compound  system  method  remark  result
Si–H- and NH-bearing β-Si3N4(0001) (6.0 and 6.0 per nm² respectively)  one impact of a neutral 50 eV Ar atom, incident along the normal, on a line that passes 0.10 Å from H 0.6 Å above the top and 0.53 Å from N 0.2 Å below the top, slab at 0 K, depths below the host's highest atom, negative above it  r2SCAN molecular dynamics  one trajectory, not a mean  substrate kinetic energy Ek at 24.1 fs 16.84 eV; substrate kinetic energy Ek at 31.8 fs 19.45 eV; substrate kinetic energy Ek at 97.2 fs 11.51 eV; substrate kinetic energy Ek at 151.9 fs 12.11 eV; substrate kinetic energy Ek at 185.1 fs 10.11 eV; substrate kinetic energy Ek at 232.1 fs 8.02 eV
Si(100)-(2×1) with F-saturated dimers (1 F on each dimer Si)  one impact of a neutral 5 eV Cl atom, incident along the normal, aimed at a point 0.1 Å from the highest Si atom, on a line that passes 0.59 Å from F 1.5 Å above the top and 0.10 Å from Si at the top, slab at 0 K, depths below the host's highest atom, negative above it  r2SCAN molecular dynamics  one trajectory, not a mean  substrate kinetic energy Ek at 1.3 fs 0.00 eV; substrate kinetic energy Ek at 13.2 fs 0.00 eV; substrate kinetic energy Ek at 25.4 fs 0.04 eV; substrate kinetic energy Ek at 35.5 fs 0.87 eV; substrate kinetic energy Ek at 42.6 fs 2.47 eV; substrate kinetic energy Ek at 67.6 fs 3.25 eV